First-principles data

formula & space group & theory & reflectivity at 450 nm [%] & reflectivity at 550 nm [%] & reflectivity at 633 nm [%] & reflectivity at 650 nm [%] \\
\hline
monoclinic Y$_3$GeTe$_2$ & C2/c & r²SCAN+rVV10 & 34 & 34 & 32 & 31 \\
monoclinic Ca$_3$Cu$_2$Au$_4$ & C2/m & r2SCAN & 50 & 59 & 56 & 56 \\
hexagonal YMgRh & P$\bar{6}$2m & r2SCAN & 56 & 55 & 56 & 58 \\
tetragonal BaIn$_3$Al & I4mm & r2SCAN & 66 & 61 & 59 & 58 \\